First-principles data

Formula	Space group	System	Functional	Remark	Result
gas-phase reaction InH3 → InH2 + H	-	-	r²SCAN-D4//PBE0-D3(BJ)	not checked against measurements	bond dissociation enthalpy at 298 K 289.4 kJ/mol
gas-phase reaction [GeH2]2 → 2 GeH2	-	-	ωB97M-V//PBE0-D3(BJ)	not checked against measurements; unsure, as CCSD(T) disagrees	dissociation enthalpy at 298 K 156.8 kJ/mol; Gibbs energy of reaction at 298 K and 1 bar 113 kJ/mol; Gibbs energy of reaction at 500 K and 1 bar 83 kJ/mol; Gibbs energy of reaction at 700 K and 1 bar 55 kJ/mol
dissociation of adsorbed CH3OH into CH3O* and H* on Si-terminated NiSi2(111)	-	-	RPBE//rev-vdW-DF2	not checked against measurements	reaction energy (each species adsorbed separately) -1.09 eV
a-SiO2 with CH3 bonded to surface Si at 4.1 groups/nm²	-	C atom (in a molecule with no bond to the surface; bonded to N and 2 C; C-N 1.38 Å, C-C 1.40 to 1.41 Å) of intact adsorbed benzotriazole, θ = 0.69 nm⁻²	HSE06 ΔSCF on r²SCAN+rVV10 geometries	not checked against measurements; one small patch, and a learned potential made the glass	core-level C 1s binding-energy shift (relative to C bonded to N and 2 C in gaseous benzotriazole, 1.38, 1.40 and 1.41 Å from its heavy neighbours) -1.22 eV
Lu-doped layered hexagonal AlN (8.33% of cation sites, layers held flat)	-	-3% biaxial strain relative to the wurtzite phase's (0001) plane, one Al44Lu4N48 SQS cell	DFT (PBEsol)	not checked against measurements	energy relative to the wurtzite film 618.7 meV per formula unit
4H-SiC	P63mc	Ga on C's site, on the 2b site with 4 Si neighbours at a mean 1.88 Å	r2SCAN meta-GGA	this charge state isn't settled	distance from the Ga atom to its nearest neighbour, Si (charge +2) 2.24 Å; displacement of the Ga atom from the lattice site (charge +2) 0.01 Å; distance from the Ga atom to its nearest neighbour, Si (charge +1) 2.16 Å; displacement of the Ga atom from the lattice site (charge +1) 0.07 Å
butanal adsorbed on Si(100)-(2×1), with one OH and one H on each dimer, and every OH on the same side of the row	-	non-dissociative adsorption, θ = 0.85 nm⁻²	HSE06-D3//r²SCAN+rVV10	not checked against measurements; at best metastable, as a reacted form is lower in r2SCAN+rVV10	adsorption energy (negative if bound) -0.66 eV
amorphous indium gallium zinc oxide with an atomic ratio of In:Ga:Zn = 1:3:2	-	Ga atom (bonded to 4 O; 3.61 Å from the defect) at an O vacancy holding one H (charge +1; as H on metal; the missing O was bonded to 1 In, 1 Ga and 2 Zn; nearest metals Ga at 1.8 Å, Zn at 1.9 Å, In at 2.4 Å, Zn at 2.6 Å and Ga at 3.6 Å)	LAK on r²SCAN geometries	such values missed their lab check; a learned potential made the glass	quadrupole coupling C_Q of ⁷¹Ga 28.0 MHz
cyclo-[CCCCHCHCH] on Al-terminated RuAl(100)	-	-	rev-vdW-DF2	-	net Bader charge on the adsorbate -2.08 e; work function change on adsorption (one adsorbate per 1.07 nm²) 0.31 eV; highest harmonic wavenumber of the adsorbate 3069 cm-1
the reaction Co(tmeda)Cl2* + Al(CH3)2Cl* → Co(tmeda)Cl* + Al(CH3)2Cl2* on Al/Co-terminated CoAl(110)	-	tmeda: tetramethylethylenediamine	optB88-vdW//rev-vdW-DF2	the same calculation in rev-vdW-DF2 missed its lab check; close to its periodic image, so may depend on the cell's size; only an estimate, as no saddle converged; further bonds break past the saddle	activation barrier from the separately adsorbed reactants 0.53 eV
the gas-phase dissociative electron attachment e⁻ + GeMe3(SiMe3) → GeMe2(SiMe3) + CH3⁻	-	-	B2GP-PLYP-D3(BJ)//ωB97X-D3(BJ)	not checked against measurements	thermochemical threshold energy at 0 K 3.28 eV
hydroxylated (-111) surface of monoclinic HfO2, bearing 2.3 terminal and 2.3 bridging OH groups per square nanometre	-	reaction O-H* + O-Hf(NEt2)3* → (O)2Hf(NEt2)2* + HNEt2 (later ligand exchange; following O-H* + Hf(NEt2)4 → O-Hf(NEt2)3* + HNEt2; the grafted Hf is bonded to two O of the surface), slab model with a 1.31 nm² lateral cell	r²SCAN+rVV10	-	H-N distance at the transition state (a bond that the reaction forms) 1.37 Å; O-H distance at the transition state (a bond that the reaction breaks) 1.21 Å; Hf-N distance at the transition state (a bond that the reaction breaks, shorter of two) 2.20 Å; Hf-N distance at the transition state (a bond that the reaction breaks, longer of two) 3.67 Å; lower bound on the transition state's imaginary frequency 1004 cm-1
a-SiC:H with 42 at.% H (modeled as Si40C44H60)	-	reaction Si-C + H2 → Si-H + H-C of one molecule with one Si-C bond, at one 1.94 Å bond picked for a low transition state, with the attacked Si bonded to 3 C and 1 Si, and the leaving C to 1 H and 3 Si at angles of 105°, 111° and 112° to the bond	r²SCAN on r²SCAN+rVV10 geometries	not checked against measurements; the glass is a bond-switching model	energy of the molecule beside the bond before it reacts (relative to the free gas and the empty glass) 0.83 eV
gaseous Pt(MeCp)	-	name: (methylcyclopentadienyl)platinum	B2GP-PLYP-D3(BJ)//ωB97X-D3(BJ)	not checked against measurements; includes a large, rough spin-orbit shift	anion vertical detachment energy (the anion is rearranged) 1.97 eV
amorphous ternary oxide containing indium and gallium in a mole ratio of 1 to 1	-	O atom (bonded to 2 In and 1 Ga; 3.06 Å from the defect) at an O vacancy (charge +2; the missing O was bonded to 1 In and 2 Ga; nearest metals Ga at 1.8 Å, In at 2.3 Å, Ga at 2.7 Å, Ga at 2.8 Å and In at 3.2 Å)	r2SCAN meta-GGA	such values missed their lab check; a learned potential made the glass; includes a lasting rearrangement of the glass	quadrupole coupling C_Q of ¹⁷O 4.44 MHz; field-gradient asymmetry η 0.88
a-InGaZnO4 obtained at a quenching rate of 3 K ps⁻¹	-	Zn atom (bonded to 4 O; to 5 O without the defect; 2.12 Å from the defect) at an O vacancy (charge +2; the missing O was bonded to 2 In, 1 Ga and 1 Zn; nearest metals In at 2.0 Å, Zn at 2.1 Å, Ga at 2.3 Å, In at 2.8 Å and In at 2.8 Å)	r2SCAN meta-GGA	not checked against measurements; a learned potential made the glass; includes a lasting rearrangement of the glass; without the cell's charged background, about 0.2 eV higher per unit of positive charge; with the core hole its sign may differ	initial-state Zn 1s binding-energy shift (relative to its element's mean in the defect-free film) -0.20 eV; initial-state Zn 1s binding-energy shift (relative to the same atom without the defect) -0.06 eV
amorphous Ga-Zn oxide (Ga:Zn = 1:2)	-	Zn atom (bonded to 4 O; 3.08 Å from the defect) at an O vacancy (charge +2; the missing O was bonded to 1 Ga and 3 Zn; nearest metals Ga at 2.1 Å, Zn at 2.2 Å, Zn at 2.4 Å, Zn at 3.1 Å and Zn at 3.1 Å)	r2SCAN meta-GGA	not checked against measurements; a learned potential made the glass; without the cell's charged background, about 0.2 eV higher per unit of positive charge; with the core hole its sign may differ	initial-state Zn 1s binding-energy shift (relative to its element's mean in the defect-free film) 0.33 eV; initial-state Zn 1s binding-energy shift (relative to the same atom without the defect) 0.07 eV
gaseous CoOI⁻	-	quartet, anion of: iodooxocobalt	ωB97X-D3(BJ)	-	harmonic wavenumber (mode 1 of 4 in ascending order) 110 cm-1; harmonic wavenumber (mode 2 of 4 in ascending order) 111 cm-1; harmonic wavenumber (mode 3 of 4 in ascending order) 210 cm-1; harmonic wavenumber (mode 4 of 4 in ascending order) 883 cm-1
reaction dmpd* → CH3C(CH)CHC(CH2)CH3* + H* on Ru(0001)	-	dmpd: 2,4-dimethylpentadienyl	harmonic transition-state theory on rev-vdW-DF2	this method missed its lab check on barriers	log10 of the forward rate constant in s⁻¹ (200 °C) 10.8; log10 of the forward rate constant in s⁻¹ (300 °C) 11.2; log10 of the forward rate constant in s⁻¹ (400 °C) 11.5; log10 of the backward rate constant in s⁻¹ (300 °C, per site at unit coverages) 6.9
amorphous ternary oxide containing indium and zinc in a mole ratio of 5 to 1	-	O atom (bonded to 3 In; 3.50 Å from the defect) at an O vacancy holding one H (charge +1; as H on metal; the missing O was bonded to 3 In and 1 Zn; nearest metals In at 2.0 Å, Zn at 2.5 Å, In at 2.6 Å, In at 2.8 Å and In at 3.0 Å)	HSE06 on r²SCAN geometries	such values missed their lab check; a learned potential made the glass	quadrupole coupling C_Q of ¹⁷O 4.16 MHz
amorphous indium gallium zinc oxide with an atomic ratio of In:Ga:Zn = 1:2:1	-	O atom (neighbours Zn at 1.95 Å (which has 4 O), Zn at 1.97 Å (5 O), In at 2.11 Å (5 O), Zn at 2.13 Å (4 O); 2.52 Å from the defect) at interstitial H (charge 0; as unbonded H; nearest metals Zn at 2.3 Å, Ga at 2.5 Å, Zn at 2.7 Å, Ga at 2.7 Å and In at 2.7 Å)	r2SCAN meta-GGA	a learned potential made the glass; this form is never the stable one in HSE06	isotropic ¹⁷O hyperfine coupling -13.7 MHz; principal ¹⁷O hyperfine value (smallest in size) -5.3 MHz; principal ¹⁷O hyperfine value (middle in size) -5.5 MHz; principal ¹⁷O hyperfine value (largest in size) -30.4 MHz
freestanding (111)-oriented ZrO2 thin film 5 cation layers thick, cut from the ferroelectric orthorhombic Pca2_1 phase	-	bulk polarization along c, N in place of O on the positive termination and H⁺ bound to the negative one, 1 of each per 46 Å² cell	r²SCAN+rVV10	not checked against measurements	spacing between cation layers 1 and 2 (counted from the polarization's positive face) 2.933 Å; spacing between cation layers 2 and 3 (counted from the polarization's positive face) 2.969 Å; spacing between cation layers 3 and 4 (counted from the polarization's positive face) 2.971 Å; spacing between cation layers 4 and 5 (counted from the polarization's positive face) 2.954 Å
gaseous CHFI2⁻	-	doublet, anion of: fluorodiiodomethane	ωB97X-D3(BJ)	-	Hirshfeld spin population on the H atom 0.03; Hirshfeld spin population on the F atom 0.06; lowest Hirshfeld spin population on one I atom 0.14; highest Hirshfeld spin population on one I atom 0.29
reaction Mo((CH3)3CN)(N(CH3)2)2* → Mo((CH3)3CN)(N(CH3)2)* + N(CH3)2* on Mo(110)	-	-	harmonic transition-state theory on optB88-vdW//rev-vdW-DF2	the same calculation in rev-vdW-DF2 missed its lab check on barriers	log10 of the forward rate constant in s⁻¹ (200 °C) 6.8; log10 of the forward rate constant in s⁻¹ (300 °C) 7.9; log10 of the forward rate constant in s⁻¹ (400 °C) 8.6; log10 of the backward rate constant in s⁻¹ (300 °C, per site at unit coverages) 4.2